Calculated properties

Within B3LYP-D4/C-PCM, Si–Cl bond scission by HF2⁻(aq) in the Si(SiH3)3–Cl cluster representing a halogen-etched Si surface (1 extra explicit H2O, 1 M etchant, associative mechanism) (remark: this method missed its lab check; with so few waters the barrier may be far off) is found to have a Gibbs free energy rise ΔG (25 °C, between the two barrier-defining points of ωB97M-V) of 30.9 kJ/mol.
the TS geometry for migration of atomic chlorine into the Ti5Si3(0001) surface terminated by both Si and Ti (2.1 chlorine atoms nm⁻², on the path linking the energetically preferred shallow (≤ 2.15 Å) and deeper (2.15–4.3 Å) subsurface positions) was studied in rev-vdW-DF2, where its ν⊥(Cl) (lower of two modes perpendicular to the path, fixed host) equals 403 1/cm and its Cl vibrational frequency (higher of two transverse modes, frozen lattice) equals 406 1/cm.
Within ωB97M-V/C-PCM//B3LYP-D4, the wet-chemical oxidation of the Ge-Si bond in native-oxide-capped SiGe (Ge(OSiH3)2(SiH3)-SiH3 cluster) by aqueous H2O2 (stepwise oxidative pathway, 1 M etchant, 3 added explicit waters) (remark: this method missed its lab check; the change with temperature is unreliable; ωB97M-V's barriers for Ge and SiGe are far above those from measured etch rates) is found to have a log10(k_Eyring/s⁻¹) per bond at 80 °C with 1 mol/L etchant of -2.0.
Within optB86b-vdW on r²SCAN geometries, Ga on the N site in diniobium nitride (Nb2N) (P-31m) (most favorable crystallographically distinct site) (remark: not checked against measurements) is found to have a Ga impurity formation energy, referenced to bulk Ga and N2 of 6.08 eV.
F diffusion toward the bulk at the Sc-terminated ScSi(010) surface (axes c < a < b, the most weakly bound atom of an adsorbed layer of 10.3 F atoms/nm² (6 per cell), with the others left on the surface, from its most stable site up to 2.15 Å deep to that 2.15 to 4.3 Å deep) was studied in r²SCAN+rVV10 + harmonic transition-state theory on rescaled rev-vdW-DF2 geometries and vibrations (remark: not checked against measurements; metastable, as a structure with another adatom moved lies lower; a whole plane shifted sideways, so it may depend on the slab's size; a lower minimum on the outer side makes the barrier from there higher; the saddle leads to a state with a displaced host atom; the saddle leads to a state with another adatom moved), where its rate constant at 200 °C expressed as log₁₀(k/s⁻¹) equals -1.0, its rate constant at 300 °C expressed as log₁₀(k/s⁻¹) equals 1.4 and its rate constant at 400 °C expressed as log₁₀(k/s⁻¹) equals 3.0.
Na on a lattice site in carbon (C) (Fd-3m) (charge 0, spin 3/2, about Td symmetry, nucleus: C with 4 C at 1.48 to 1.55 Å, 1.48 Å from the atom with the most spin, mean of 12 alike) was studied in HSE06, where its ¹³C hyperfine A-tensor eigenvalue closest to zero equals -6.39 MHz, its principal ¹³C hyperfine coupling constant of intermediate magnitude equals -7.59 MHz, its principal ¹³C hyperfine coupling constant of largest magnitude equals -8.26 MHz and its core polarisation term of the ¹³C isotropic HFCC equals 0.59 MHz.
An O atom (bonded to 2 Ga and 1 Zn; 2.76 Å from the defect) at an O vacancy holding one H (charge +1; as H on metal; the missing O was bonded to 2 Ga and 1 Zn; nearest metals Ga at 1.6 Å, Zn at 2.6 Å, Ga at 2.7 Å, Ga at 2.9 Å and Ga at 3.1 Å) in non-crystalline In–Ga–Zn oxide with [In]:[Ga]:[Zn] = 1:2:1 was studied in HSE06 on r²SCAN geometries (remark: such values missed their lab check; a learned potential made the glass), where its ¹⁷O quadrupolar coupling constant C_Q equals 5.91 MHz.
the intermediate in the aqueous cleavage of the Si-Si bond of SiF3-SiH3 (a cluster model of silicon) by HF with H3O⁺ (3 further explicit waters, etchant at 1 mol/L, its parts already together, associative path; at this point: adduct) was studied in B3LYP-D4/C-PCM, where its interatomic distance r(Si-Si) for the bond to the departing group equals 2.343 Å.
AlAs (F-43m) (in uniaxial strain normal to (100), lateral lattice held) was studied in RPBE, where its true stress at 1.2% elongation equals 1.19 GPa, its true stress at 3% elongation equals 2.93 GPa, its true stress at 6% elongation equals 5.69 GPa, its true stress at 9% elongation equals 8.25 GPa, its true stress at 12% elongation equals 10.6 GPa and its true stress at 15% elongation equals 12.7 GPa.
Within DD-PBE0 on HSE06 geometries, Cu on the Si site in 3C-silicon carbide (F-43m) (3C polytype, charge 0, spin 3/2, about Td symmetry, nucleus: Cu with 4 C at 2.01 Å, part of the defect and with the most spin) (remark: not checked against measurements) is found to have a ⁶³Cu quadrupole coupling constant CQ of 0.00 MHz.
The reaction Ge-O + NH3 → Ge-NH2 + H-O of one molecule with one Ge-O bond in vitreous GeO2 (at a typical Ge–O–Ge linkage of 113°, breaking bond 1.77 Å, target Ge bonded to 4 O, leaving O to 2 Ge) was studied in PBE0-D3(BJ) on r²SCAN+rVV10 geometries (remark: a learned potential made the glass; the attacked bond doesn't fully break), where its calculated Γ-point band gap of the cell at the transition state equals 4.37 eV and its calculated Γ-point band gap of the product supercell equals 5.19 eV.
Ge on a lattice site paired with Se on a lattice site in c-silicon (charge +1, spin 1/2, about C3v symmetry, nucleus: Si with 4 Si at 2.35 to 2.36 Å, 3.67 Å from the atom with the most spin, mean of 3 alike) was studied in HSE06 (remark: probably depends on the cell's size; the isotropic part lacks core polarization), where its Fermi-contact hyperfine coupling a for silicon-29 equals -10.5 MHz and its A_dip(²⁹Si) (A∥ = A_iso + 2A_dip) equals -0.62 MHz.
germanium telluride (GeTe) (R3m) (polar rhombohedral phase, (01-1-1)[10-11] shear, remaining stresses relaxed) was studied in r²SCAN, where its G (small strain) equals 23.7 GPa.
Randomly placed Zn atoms on Al sites in scandium trialuminide (Al3Sc) (Pm-3m) (Al-site fraction 16%, overall site fraction 12.0/100) was studied in LDA on PBEsol geometries, where its density of states at the Fermi level equals 0.34 states/(eV atom).
F on the O site paired with W on the In site in IGZO (InGaZnO4) (P2/m) (with cation ordering, the In site having 6 O at 2.19 Å on average and the O site 1 Ga + 3 In at 2.15 Å on average, spin moment 1 μB at charge +3 and 2 μB at charge +2) was studied in HISS (remark: the pair isn't bound at some charges; such values missed their lab check), where its emission bandwidth at 0 K for hole capture by a center of charge +2 equals 0.41 eV.
Within rev-vdW-DF2, CH3* on PF3-precovered Si-terminated t-MoSi2(112) (4.0 PF3 per nm²) (A = 1.24 nm²) (remark: the surface itself rearranges; the layer rearranges into a lower form than its reference; an adsorbed state may be short-lived; the layer has a lower arrangement that the search missed; the search may have missed a lower arrangement of the layer) is found to have a net QTAIM charge on the adsorbate of -0.59 e, a ΔΦ (after minus before adsorption) of -0.05 eV and a harmonic ν_max of the adsorbate of 3049 1/cm.
Within harmonic transition-state theory on r²SCAN+rVV10//rev-vdW-DF2, the reaction (Cp)* → cyclo[CCHCHCHCH]* + H* on Ir(211) precovered with 5.5 O per nm² (1.09 nm² cell) (remark: the same calculation in rev-vdW-DF2 missed its lab check on clean surfaces' barriers) is found to have a log₁₀ of the forward rate constant kf (s⁻¹) at 200 °C of 3.1, a log₁₀ of the forward rate constant kf (s⁻¹) at 300 °C of 5.0, a log₁₀ of the forward rate constant kf (s⁻¹) at 400 °C of 6.3 and a 300 °C reverse rate constant per site at unit coverages, log10(k/s⁻¹) of 4.8.
Within r²SCAN+rVV10, the reaction Si-O + H2 → Si-H + H-O of one molecule with one Si-O bond in vitreous Al2SiO5 (at one 1.57 Å bond between the attacked Si (bonded to 4 O) and the leaving O (bonded to 1 Si and 1 Al, bond angle 147°), selected for its low transition state) (remark: a learned potential made the glass; other bonds change too; the highest of 2 saddles; rough, as the saddle's unstable mode wasn't resolved; the attacked bond doesn't fully break) is found to have a zero-point energy (ZPE) contribution to the transition state energy, referenced to the isolated molecule and the empty glass of 0.15 eV.
An ordered monolayer of the carboxylic acid C19H38O2 (R-COOH → RCOO* + ½ H2, R = octadecyl) on pristine Re(0001) (molecular coverage 3.81 nm⁻², 1 per periodic cell) was studied in rev-vdW-DF2 (remark: this kind of calculation missed its lab check; such changes were mostly too negative), where its overlayer-induced change in work function ΔW equals -1.72 eV.
Within rev-vdW-DF2, gaseous Nb(C5H15N2Si)2(NtBu)(NMe2) (C5H15N2Si has SMILES CN(C)[N-][Si](C)(C)C) (of the crystal in space group P21/c, Z = 4 (primitive cell), hypothetical packing adopted from the Ta analogue) is found to have a molecular dipole moment of 3.02 D and an average length of the Nb–N bonds of 2.108 Å.
Within PBEsol ΔSCF on r²SCAN+rVV10 geometries, an N atom (in C9H17N2Zr; bonded to 2 C and Zr, and to Zr of the surface; one of 2 alike) of the adsorbed product of the step O-H* + ZrCp(NMe2)3 → O-Zr(C5H5)(NMe2)2* + HNMe2 on hydroxylated monoclinic ZrO2(-111), with 4.5 bridging OH per nm² (coverage 0.75 per nm²) (remark: not checked against measurements; the product may have lower forms) is found to have a nitrogen 1s core-level binding-energy shift relative to gas-phase CpZr(NMe2)3 N bonded to 2 C and Zr, averaged over 3 atoms of -0.19 eV.
Ga on the Al site paired with Zn on the Al site in wurtzite aluminum nitride (P63mc) (charge +1, spin 1, about Cs symmetry, nucleus: Al with 4 N at 1.87 to 1.91 Å, 1.91 Å from the atom with the most spin, mean of 2 alike) was studied in r²SCAN on HSE06 geometries, where its ²⁷Al quadrupolar coupling constant equals 4.20 MHz and its spin density integrated over the atom's Voronoi cell equals -0.002 electrons.
N on the O site paired with Si on the Hf site in hafnon (hafnium silicate) (charge 0, spin 1/2, about Cs symmetry, nucleus: Hf with 7 O at 2.11 to 2.25 Å and 1 N at 2.41 Å, 2.41 Å from the atom with the most spin) was studied in r²SCAN on HSE06 geometries, where its spin density integrated over the atom's Voronoi cell equals -0.011 electrons.
Within harmonic transition-state theory on optB88-vdW//rev-vdW-DF2, surface decomposition of SiCl2CH3* to SiClCH3* + Cl* on the Si termination of Mo5Si3(110) (remark: the same calculation in rev-vdW-DF2 missed its lab check on barriers) is found to have a log₁₀ of the forward rate constant kf (s⁻¹) at 200 °C of 10.0, a log₁₀ of the forward rate constant kf (s⁻¹) at 300 °C of 10.5, a log₁₀ of the forward rate constant kf (s⁻¹) at 400 °C of 10.8 and a 300 °C reverse rate constant per site at unit coverages, log10(k/s⁻¹) of 3.4.
Within r²SCAN ΔSCF, Na on the Mg site paired with Ti on the Mg site in B1 magnesium oxide (charge +1, atom: Ti with 6 O at 1.93 to 2.04 Å, part of the defect) (remark: such values missed their lab check, which had only other elements) is found to have a ΔEB(Ti 2p) relative to Ti_Mg (q = +2) of -0.48 eV, a Ti 2p initial-state CLS vs. Ti_Mg (q = +2) of -0.51 eV and a final-state contribution to the Ti 2p core-level shift relative to Ti on the Mg site in charge state +2 of 0.03 eV.
Within rev-vdW-DF2, a single Sb adatom on clean InAs(110) (remark: not checked against measurements) is found to have an adsorption energy referenced to the isolated gas-phase atom (negative if bound) of -2.046 eV.
antipolar orthorhombic Pbca Hf0.75Zr0.25O2 with a silicon cation fraction of 3.12% (relaxed lattice parameters and positions (zero stress), one Hf23Zr8SiO64 SQS, no configurational averaging) was studied in HSE06 on r²SCAN+rVV10 geometries (remark: not checked against measurements), where its ΔE_HOMO relative to the polar Pca2_1 phase, aligned at the anions equals 0.06 eV and its conduction-band offset relative to the polar Pca21 phase (anion-aligned) equals -0.26 eV.
An O atom (bonded to 3 Ga; 3.67 Å from the defect) at an O vacancy (charge 0; the missing O was bonded to 2 In and 2 Ga; nearest metals Ga at 1.0 Å, Ga at 2.2 Å, In at 2.2 Å, In at 2.8 Å and Ga at 3.2 Å) in amorphous In-Ga oxide (In:Ga = 1:5) was studied in HSE06 on r²SCAN geometries (remark: such values missed their lab check; a learned potential made the glass), where its ¹⁷O quadrupolar coupling constant C_Q equals 4.58 MHz.
Within r²SCAN ΔSCF on r²SCAN+rVV10 geometries, a surface W atom (bonded to 10 W, and to N of the adsorbate; 0.1 Å above the adsorbate-free surface's top heavy atom; one of 3 alike) beside intact adsorbed benzotriazole on pristine W(110) (adsorbed at a surface density of 0.88 × 10¹⁴ per cm²) (remark: its lab check passed, but had no case like this) is found to have a W 4f7/2 binding energy (referenced to the Fermi level, calibrated to one measured line) of 31.33 eV, an EB(W 4f7/2) − EB(substrate W 4f7/2) of -0.06 eV, a W 4f7/2 initial-state shift vs. the substrate line of 0.08 eV and a W 4f7/2 final-state shift vs. the substrate line of -0.14 eV.
An O atom (neighbours In at 2.04 Å (which has 5 O), In at 2.12 Å (5 O), In at 2.27 Å (6 O); 3.03 Å from the defect) at an O vacancy (charge +2; the missing O was bonded to 4 In; nearest metals In at 2.6 Å, In at 2.7 Å, In at 2.7 Å, In at 2.8 Å and Zn at 3.4 Å) in amorphous In-Zn oxide (In:Zn = 1:1) was studied in LAK with a full core hole on r²SCAN geometries (remark: such values missed their lab check; a learned potential made the glass; includes a lasting rearrangement of the glass), where its chemical shift of the O K absorption edge onset vs. the same atom with the defect absent equals 0.08 eV and its O K-edge NEXAFS centroid shift referenced to the same atom without the defect equals -0.06 eV.
hydrogen interstitial (H_i) in a-In-Ga-Zn-O with In:Ga:Zn = 1:3:6 (sample #3, 154 atoms) was studied in r²SCAN + transition-state theory (remark: a learned potential made the glass; the activation energy is too high, to judge by measurements), where its base-10 logarithm of the diffusivity prefactor D0 in cm²/s in the +1 charge state, 100–400 °C equals -1.9.
Within PBEsol, Ti doping on the Al site in an amorphous Al2O3 capacitor stack with Ru(0001) electrodes on both sides (interface 1, 2.3 Å from the electrode's outermost plane, site bonded to 3 O and 2 Ru, 10.5×10¹³ /cm²) (remark: one site in one model; another form of the defect shifts it differently; only its sign was checked against measurements) is found to have an electron barrier shift (positive for an increase in effective work function) of -0.15 eV.